RPBE run on Ni solute at the Cu Σ5(210)[001] STGB (fcc), 1.17 solute atoms per nm² (remark: the same calculation in r2SCAN missed its lab check; the solute's site lies off the boundary plane) finished: segregation energy from its most stable site in bulk Cu (negative if bound) (most stable site) = 0.00 eV